DFT results

## MgTiO₃(101̄4) with a LaSb₅O₁₂(101̄4) overlayer
r²SCAN+rVV10 with HSE06 band edges results
barrier height for holes going from LaSb₅O₁₂ to MgTiO₃: 1.18 eV
barrier height for electrons going from MgTiO₃ to LaSb₅O₁₂: 0.62 eV